| compound | space group | system | theory | result |
|---|---|---|---|---|
| Au2MgInSn | P-6m2 | - | MACE-MPA-0 (machine-learned potential) | lowest zone-center optical phonon frequency (negative if imaginary) 30.50 cm^-1 |
| ordered Mg0.5Zn0.5O | P3m1 | +3% biaxial strain in the (0001) plane | PBE | strain energy per atom 12.35 meV atom⁻¹; average in-plane stress (σxx + σyy)/2 (tensile > 0) 5.045 GPa |